* La7Sn3C2 (space group Cmmm): DFT-r2SCAN density of states at the Fermi level 0.56 per eV per atom
* BiCa (space group P63/mmc): r2SCAN+rVV10 density of states at the Fermi level 0.25 per eV per atom
* ZnMoTi3 (space group Cmcm): DFT-r2SCAN density of states at the Fermi level 0.75 per eV per atom
* RhGe13Si17P (space group P1): DFT-r2SCAN density of states at the Fermi level 0.023 per eV per atom
* NbV5Ga2 (space group Pbam): DFT-r2SCAN density of states at the Fermi level 0.77 per eV per atom
* AuPtMg3 (space group Fmmm): DFT-r2SCAN density of states at the Fermi level 0.34 per eV per atom
* InMgLa2 (space group Pmmm): DFT-r2SCAN density of states at the Fermi level 0.84 per eV per atom
* Zn4IrRh3 (space group P4/mmm): DFT-r2SCAN density of states at the Fermi level 0.55 per eV per atom
* Al7Ag2Ca2Sr (space group R-3m): DFT-r2SCAN density of states at the Fermi level 0.38 per eV per atom
* Ga4CuPd3 (space group R3): DFT-r2SCAN density of states at the Fermi level 0.17 per eV per atom
* SnCrGaO6 (space group P42nm): r2SCAN+U density of states at the Fermi level 0.028 per eV per atom
* IrV6Sb (space group Pm-3): DFT-r2SCAN density of states at the Fermi level 1.03 per eV per atom
* SnZn2Zr2 (space group Cmmm): DFT-r2SCAN density of states at the Fermi level 0.48 per eV per atom
* Sn2Zr3Sc (space group P-4m2): DFT-r2SCAN density of states at the Fermi level 0.50 per eV per atom
* MnAg3S4 (space group I-42m): DFT-r2SCAN density of states at the Fermi level 0.32 per eV per atom
* Sc2MgZn8 (space group Immm): DFT-r2SCAN density of states at the Fermi level 0.37 per eV per atom
* Pt2PdCa2 (space group C2/c): DFT-r2SCAN density of states at the Fermi level 0.34 per eV per atom
* AlAu3Sr3 (space group C2/m): DFT-r2SCAN density of states at the Fermi level 0.61 per eV per atom
* RuMn4V (space group C2): DFT-r2SCAN density of states at the Fermi level 0.91 per eV per atom
* Pt3Ca2Ge4 (space group Cmce): DFT-r2SCAN density of states at the Fermi level 0.39 per eV per atom
* NpNiLa2S5 (space group Cmc21): DFT-r2SCAN density of states at the Fermi level 0.39 per eV per atom
* SnWNb6 (space group Pm-3): DFT-r2SCAN density of states at the Fermi level 0.59 per eV per atom
* hcp Cd (space group P63/mmc): DFT-r2SCAN density of states at the Fermi level 0.23 per eV per atom
* SrPdZn2Al (space group Imm2): DFT-r2SCAN density of states at the Fermi level 0.49 per eV per atom